Task: estimate the rev-vdW-DF2 result for the reaction Mo((CH3)3CN)2Cl2* → Mo((CH3)3CN)Cl2* + (CH3)3CN* on Mo(110) (remark: this method puts whole depositions too far uphill; a bond is so stretched that an adsorbate may be little more than its pieces).
Answer: reaction energy with each species adsorbed separately -0.49 eV

Q: What does optB88-vdW//rev-vdW-DF2 give for Ru(10-11): RuO(acac)* -> RuO* + acac* (acac: acetylacetonate) (remark: this method puts whole depositions too far uphill)?
A: The reaction energy with each species adsorbed separately is -0.12 eV.